Calculations on an O atom (bonded to 4 In at 2.11 to 2.23 Å) in In₂O₃ in the amorphous phase (sample 5, generated by quenching, no defect introduced) with r2SCAN with semicore states (remark: such values missed their lab check; a learned potential made the glass) yield an oxygen-17 quadrupolar coupling C_Q of -2.62 MHz.

With hybrid DFT (HSE06), we obtain for the Brᵢ defect in CuAu-I ordered InGaAs₂ (ordered alloy, lowest-energy configuration along the migration path) (remark: a rival form or path lies close; not checked against measurements) a relaxation volume of the defect with charge +1, electron chemical potential at the VBM of 30.3 Å3 and a relaxation volume of the defect with charge +1, electron chemical potential at the CBM of 46.9 Å3.

Calculations on a Si atom (bonded to 2 Si at 2.38 Å and 1 Ge at 2.56 Å; 2.0 Å from the defect's centre; 0.7 Å into the Si from the interface) at a Si vacancy (charge -1; spin moment 1 μB; 0.7 Å into the Si0.5Ge0.5 from the interface) in a stack of coherent Si₀.₅Ge₀.₅/Si(001) heterostructure with Si₀.₅Ge₀.₅ strained to the substrate with PBEsol ΔSCF on HSE06 geometries (remark: atoms' shifts narrowly missed their lab check; one small model of the interface; includes a move of the unpaired electrons, which photoemission may not show; the frozen core made Si's shifts 12% too large in test molecules) yield a final-state term of ΔE_B(Si 2p) relative to the same atom in the defect-free model of -0.41 eV.

With harmonic transition-state theory on rev-vdW-DF2, we obtain for the elementary step SiH₄(ads) + Cl(ads) → SiH₃(ads) + HCl(ads) on Si-terminated Mo₃Si(110) at a precoverage of 8.9 Cl nm⁻² (cell cross-section 1.35 nm^2) (remark: this method missed its lab check on clean surfaces' barriers; the layer rearranges into a higher form than its reference, and a lower one may exist) a log₁₀(k_1/s⁻¹), forward step, per site with θ = 1 for each adsorbed reactant, T = 200 °C of -10.5, a log₁₀(k_1/s⁻¹), forward step, per site with θ = 1 for each adsorbed reactant, T = 300 °C of -6.9, a log₁₀(k_1/s⁻¹), forward step, per site with θ = 1 for each adsorbed reactant, T = 400 °C of -4.4 and a log10 of the backward rate constant in site⁻¹ s⁻¹ at 300 °C and unit coverages of -2.2.

Calculations on a single Co adatom on a coherently strained Ni bilayer on a substrate of Cu(100) with transition-state theory on r2SCAN+rVV10 with PBEsol's prefactor (remark: not checked against measurements; the added element's arrangement is assumed) yield a single-path hopping rate in the most favorable direction at 25 °C of 0.31 s⁻¹, a single-path hopping rate in the most favorable direction at 100 °C of 130 s⁻¹, a single-path hopping rate in the most favorable direction at 250 °C of 130000 s⁻¹ and a single-path hopping rate in the most favorable direction at 400 °C of 6e+06 s⁻¹.

Calculations on substitutional Cu on the Ge site at the 90° Shockley partial dislocation in Ge in Fd-3m (Burgers vector 1/6⟨112⟩, line along ⟨110⟩, glide plane (111), core structure: glide set, with the single-period reconstruction, one defect per 16.1 Å of line) with HSE06 on r2SCAN geometries (remark: the same calculation in r2SCAN missed its lab check in Si; the clean core has a lower form, which was corrected for; an electronic state is unsure) yield a dislocation binding energy with the Fermi level at the middle of the band gap, positive if attractive, defect charge -2 in the bulk and -1 at the dislocation core of 1.33 eV and an E_b to the dislocation (q = -1, E_b > 0 attractive) of 1.36 eV.

Calculations on a La_Hf-Sn_Hf pair in monoclinic HfO₂ (charge 0, spin 1/2, about C1 symmetry, nucleus: O with 1 Sn at 2.00 Å, 1 Hf at 2.09 Å, 1 O at 2.14 Å and 1 La at 2.41 Å, 2.14 Å from the atom with the most spin) with DD-PBE0 on HSE06 geometries yield an isotropic part of the ¹⁷O hyperfine tensor of -51.5 MHz, a ¹⁷O anisotropic HFCC A_aniso (A∥ = A_iso + 2A_aniso) of -61.8 MHz, a ¹⁷O quadrupolar coupling constant C_Q of 6.00 MHz and a net unpaired spin inside the atomic Voronoi polyhedron of 0.371 electrons.

With r2SCAN+rVV10, we obtain for the reaction Sn-O + HCl → Sn-Cl + H-O of one molecule with one Sn-O bond in SnO₂ glass (after reaction, site: 1.97 Å Sn–O bond selected for low product energy, Sn coordinated by 5 O, leaving O by 2 Sn, angle to the bond 142°) (remark: a learned potential made the glass; other bonds change too; the molecule falls apart with no barrier; the attacked bond doesn't fully break) a net atomic charge on the attacked Sn (Bader) of 2.52 e, a net atomic charge of the leaving O from Bader analysis of -1.31 e, a partial charge (Bader) on the molecule's Cl of -0.59 e and an atoms-in-molecules (AIM) net charge of the transferred hydrogen of 0.65 e.

Calculations on the Au_Ge defect in rutile GeO₂ (charge state 0, total spin 1/2, point group close to C2h) with r2SCAN on HSE06 geometries yield a total spin-up minus spin-down population of the Au atoms of 0.43 electrons, a total spin-up minus spin-down population of the Ge atoms of 0.01 electrons and a total spin-up minus spin-down population of the O atoms of 0.56 electrons.

With DFT (r2SCAN), we obtain for the bound O–vacancy pair, with the vacancy on the Ta site, in tantalum boride (TaB₂) in P6/mmm (O coordinated by 2 B) (remark: the real crystal is probably full of vacancies, unlike this ideal one) a Bader charge on O of -1.65 e and a QTAIM atomic basin volume of O of 9.7 Å3.

Calculations on the reaction Zn* + F* + SiBr4(g) → ZnBr* + SiFBr3(g) at the added Zn atom (originally bonded to 5 F) on (110) ZnF₂ with one additional ZnF₂ unit (1.65 nm^2 surface supercell) with ωB97M-V//r2SCAN+rVV10 (remark: not checked against measurements) yield a ligand uptake energy (negative = exothermic) of -1.12 eV.

Calculations on O₃ on θ = 0.25 ML O (fcc hollows, 2×2) on Pt(111) (molecularly adsorbed at 0.94 per nm²) with rev-vdW-DF2 (remark: not checked against measurements; at best metastable, as a reacted form is lower in r2SCAN+rVV10; a bond of the surface opens) yield an E_ad (negative values indicate attraction to the surface) of -1.36 eV.

With r2SCAN+rVV10//rev-vdW-DF2, we obtain for I loss from AlI₃* to give AlI₂* and I* on the Al-terminated (110) facet of Al₃Ta already carrying 7.2 Br adatoms per nm² (cell cross-section 1.4 nm^2) (remark: the same calculation in rev-vdW-DF2 missed its lab check on clean surfaces' barriers; the layer has a lower arrangement that the search missed; the surface itself rearranges; counts from the reactant's rearranged layer; may include a further rebuilding of the surface; any barrier to entering the layer is left out) an E_TS − E(gas-phase reactant) of -0.45 eV.

With DD-PBE0, we obtain for an H at an O vacancy site in amorphous In W oxide with In and W in the atomic ratio 5:1 (mean over sites, Fermi level at the conduction band minimum, against ½O₂ and ½H₂) (remark: a learned potential made the glass; not checked against measurements; single trapped electrons weren't searched, and may be lower in hybrids) a ΔE_f (charge +1) of 3.63 eV.

Calculations on a C_N-Mg_Si pair in β-Si₃N₄ (charge 0, spin 1/2, on the N site with 3 Si at a mean 1.73 Å, about C1 symmetry, nucleus: Si with 3 N at 1.71 to 1.73 Å and 1 C at 1.91 Å, 1.91 Å from the atom with the most spin, the higher in isotropic coupling's size of 2 such) with r2SCAN on HSE06 geometries yield a net unpaired spin inside the atomic Voronoi polyhedron of -0.001 electrons.

With DFT (r2SCAN), we obtain for a Ga atom (bonded to 4 O; 2.68 Å from the defect) at interstitial H (charge +1; as a hydroxyl; nearest metals Ga at 2.5 Å, Ga at 2.6 Å, Ga at 2.6 Å, Ga at 2.7 Å and Ga at 3.3 Å) in amorphous Ga-Zn mixed oxide with a molar Ga-to-Zn ratio of 5:1 (remark: such values missed their lab check; a learned potential made the glass; includes a lasting rearrangement of the glass) a C_Q (e²qQ/h) of ⁷¹Ga of 19.3 MHz and an EFG asymmetry parameter η of 0.62.

Calculations on Pmc2₁ MgZnO₂ with an Ce-for-Zn substitution level of 3.12% (6.6×10²⁰ cm⁻³) (ordered alloy, periodic dopants in charge state q = 0, undoped lattice parameters from r2SCAN, w/o SOC) with TASK on r2SCAN geometries (remark: the same calculation in HSE06 missed its lab check) yield a m*_opt along a (rigid-band model of the undoped host at the same electron density) of 0.446 m_e, a m_opt,b of the pristine host under rigid-band electron doping to the same carrier concentration of 0.473 m_e and a m*_opt ∥ c (undoped host, rigid bands, same n) of 0.458 m_e.

Calculations on CH₃N(CH₂)CH₂CH₂N(CH₃)CH₃ adsorbate on Ni₂Al₃(10-11), Al-terminated with RPBE//rev-vdW-DF2 (remark: the same calculation in rev-vdW-DF2 missed its lab check) yield a formation energy w.r.t. CH₄(g) + NH₃(g) + H₂(g) of 6.89 eV.

Calculations on a slab model of the monoclinic Hf₀.₅Zr₀.₅O₂ (010) surface (P21/c, free-standing, 6 cation layers) (Hf and Zr alternate layer by layer, nitrogen incorporated on each face as 1 × (2 N for 3 O) per 27 Å²) with one-shot HSE06 on r2SCAN+rVV10 orbitals and geometries (remark: not checked against measurements; the k-mesh can miss a band edge) yield an E_vac − E_VBM at the surface with the higher E_vac of 6.16 eV, an EA (higher-vacuum-level surface) of 2.59 eV and a calculated band-gap energy (counting any surface states) of 3.58 eV.

With r2SCAN-D4/SMD//B3LYP-D4, we obtain for the breaking of the Al-O bond in a cluster model of Al₂O₃, AlF₂(H₂O)-OAl(OH)₂(H₂O), by aqueous H₂O₂ along a pathway that preserves the latter's O-O bond (3 extra explicit H2O, [etchant] = 1 M, incoming ligand coordinates to the metal first) (remark: this method missed its lab check; the change with temperature is unreliable; the metal has fewer neighbors than in many solids, so may react far more easily than its film; the metal may hold too few waters; ωB97M-V's barriers on metals are below measured ones; forms with a further bridge, which can be much lower, were left out) a log10 of the per-bond transition state theory rate in s⁻¹ at 80 °C in 1 M etchant of 4.4.

With rev-vdW-DF2, we obtain for atomic P on the Si-terminated tetragonal WSi2(112) surface (1.2 P atoms/nm², most stable site) a maximal displacement magnitude among host atoms of 0.34 Å and a strain energy in the host matrix of 0.35 eV.

With r2SCAN+rVV10//rev-vdW-DF2, we obtain for adsorbed atomic H on Co/Si-terminated, (100)-oriented CoSi predosed with P to a coverage of 5.1 × 10¹⁴ atoms/cm² (cell cross-section 1.56 nm^2) (remark: the same calculation in rev-vdW-DF2 missed its lab check on clean surfaces; the slab's lower magnetic state isn't used) a reaction energy of formation from gaseous H₂ of -0.29 eV.

With DD-r2SCAN, we obtain for the F_O defect in zircon-type ZrSiO₄ (N↑ − N↓ equivalent to 0 μB at q = +1 and 1 μB at q = 0) (remark: one charge is never the lowest (negative U); the carrier changes its orbital on the way; such barriers missed their lab check, and real ones can be far lower) a nonradiative electron capture barrier in the Marcus approximation, charge state +1 before capture of 0.02 eV.

With r2SCAN+rVV10, we obtain for the reaction In-O-H* + SiCl4 → In-O-SiCl3* + HCl (next cycle's ligand exchange; following O-H* + InMe3 → O-InMe2* + CH4 and then O-InMe2* + H2O → O-InMe(OH)* + CH4 and then O-InMe(OH)* + H2O → O-In(OH)2* + CH4; the grafted In is bonded to one O and one OH of the surface) on α-cristobalite SiO2(101) with 4.9 single silanols per nm² (1.63 nm² cell) (remark: this method missed its lab check on barriers; a lower path may exist; other bonds change too; the starting surface has a lower form) an activation barrier from an intermediate of 1.17 eV, an E(TS) − E(separated reactants) of -0.17 eV and a reverse barrier, transition-state energy minus that of an intermediate of 1.36 eV.

With HSE06+D3(BJ), we obtain for a regular Hf-O bond near the interface of amorphous HfO2 on monolayer MoS2 (2.1 Å into the amorphous HfO2 from interface 1, total charge 0, reaction: Hf-O + HF → Hf-F + H-O) (remark: one path at one site in one model; the start was held apart, and is no minimum; not checked against measurements) an energy difference between final and initial states, E_f − E_i of -1.31 eV.

With DFT (r2SCAN), we obtain for an O atom (bonded to 3 In; 2.85 Å from the defect) at an O vacancy holding two H (charge 0; as two H on metals; the missing O was bonded to 1 In and 2 Ga; nearest metals Ga at 2.0 Å, Ga at 2.2 Å, In at 2.7 Å, In at 3.4 Å and In at 3.6 Å) in amorphous In-Ga-Zn-O (In:Ga:Zn = 3:1:1) (remark: not checked against measurements; a learned potential made the glass; with the core hole its sign may differ) an initial-state ΔBE(O 1s) vs. the O mean in the defect-free film of -0.88 eV and a ΔE_B(O 1s, initial state) with respect to the same site in the defect-free cell of 0.05 eV.

Calculations on the Niᵢ defect in gallium aluminum antimonide (GaAlSb₂) in P-4m2 (ordered phase of the alloy) with r2SCAN+rVV10 with HSE06 band edges (remark: a lower state may be missing; spin-orbit coupling matters here, and is left out; less sure for a partly filled d or f shell) yield a (+/0) defect level above the top of the valence band of 0.15 eV and a (+/0) defect level below the bottom of the conduction band of 0.95 eV.

With r2SCAN on HSE06 geometries, we obtain for the Niᵢ defect in α-Al₂O₃ in R-3c (charge -1, spin 1/2, about C1 symmetry, nucleus: Al with 5 O at 1.83 to 2.07 Å and 1 Ni at 2.28 Å, 2.28 Å from the atom with the most spin) (remark: this charge is never the stable one; the isotropic part lacks core polarization) an isotropic ²⁷Al HFCC of 379 MHz and a ²⁷Al anisotropic hyperfine constant b (A∥ = a + 2b) of 12.2 MHz.

With DFT-PBEsol, we obtain for the band of the antisymmetric Hf-N stretch of NH2 bonded to Hf (2 modes per cell) at the reacting site before the step N-H* + N-Hf(NH2)3* → (N)2Hf(NH2)2* + NH3 (earlier: HfCl4 binds at N-H and loses Cl as HCl, then NH3 replaces the grafted group's Cl with NH2, releasing HCl (three times)) on (10-10) surface of AlN with one NH₂ group bonded to each outermost aluminum and one hydrogen atom to each outermost nitrogen (supercell cross-section 0.9 nm²) (remark: not checked against measurements; another conformer than in r2SCAN+rVV10; less sure, as it couples to atoms that were held) an out-of-plane IR intensity per cell of 5.0 km/mol.

Calculations on an O atom (bonded to 1 In and 3 Zn; 2.65 Å from the defect) at interstitial H (charge -1; as a hydroxyl; nearest metals Zn at 2.4 Å, Zn at 2.5 Å, Zn at 2.8 Å, Zn at 2.8 Å and Zn at 2.8 Å) in amorphous In-Zn oxide (In:Zn = 1:1) with DFT (r2SCAN) (remark: such values missed their lab check; a learned potential made the glass; it may ionize in a larger cell; metals trap two of the electrons, and in HSE06 such forms are almost never as stable as charge +1; the sign means little, as η is near 1) yield an oxygen-17 quadrupolar coupling C_Q of -2.12 MHz and an EFG asymmetry parameter η of 0.96.

With r2SCAN with HSE06 band edges, we obtain for the Auᵢ defect in alpha-BeO (remark: a lower state may be missing; a further charge may be stable; the carriers may be the host's own; the guest may have taken a host atom's site) a lowest value of q among the stable charge states of -1 e.

With PBEsol on HSE06 geometries, we obtain for Cu on Si's site in 3C-SiC in F-43m (3C polytype, charge +1, spin 1, about C3v symmetry, nucleus: Cu with 4 C at 2.00 to 2.03 Å, part of the defect and with the most spin) a net unpaired spin inside the atomic Voronoi polyhedron of 0.399 electrons.